Q: What does r2SCAN+U give for potassium permanganate [Pnma, #62] (element: O)?
A: The formation energy of a surface O vacancy is 0.79 eV.

Task: estimate the r2SCAN+U, scaled to measurement result for Ca4Be3(SeO4)F12 [P-4m2, #115].
Answer: Mn²⁺ emission energy (r2SCAN+U) 2.73 eV

Task: estimate the r2SCAN meta-GGA result for Ag2AuSb [Cmcm, #63].
Answer: total magnetic moment per atom 0.00 Bohr magnetons per atom

Task: estimate the r2SCAN meta-GGA result for a neutral Zr monovacancy (V_Zr) in Zr2RhB5 [R-3m, #166] (Zr-rich limit).
Answer: E_form 5.10 eV

Task: estimate the evGW0 from r2SCAN result for Sr2PtO4 [Pbca].
Answer: lowest direct quasiparticle bandgap at the evGW₀ level 2.33 eV

Task: estimate the SCAN result for Cr3SnC6SbTe2 [P3m1, #156].
Answer: cell volume per atom 18.3 Å³/atom

Q: What does DFT (PBEsol) give for the (170) VCoB3 surface [Cmcm, #63] (treated as non-magnetic)?
A: The surface energy per unit area is 3.13 J m-2.

Task: estimate the r2SCAN meta-GGA result for Cu18MnIn9Ga7HfO36 [P3m1, #156].
Answer: bulk modulus K 148 GPa

Task: estimate the r2SCAN+rVV10 result for the (0001) surface of Si3Te4 [R-3m].
Answer: surface energy per unit area 0.18 J m-2

Task: estimate the r2SCAN+rVV10 result for Mg10ZnO10(OH)F [R-3m, #166] (remark: or more).
Answer: m*_e along the heaviest axis 50 mₑ and hole effective mass in the heaviest direction 50 mₑ

Task: estimate the r2SCAN meta-GGA result for A15 Ti3Pt (elements: metals).
Answer: formation energy of the most stable exchange antisite pair 1.61 eV

Q: What does r2SCAN+rVV10 give for indium [P4132, #213]?
A: The formation energy is 0.03 eV per atom.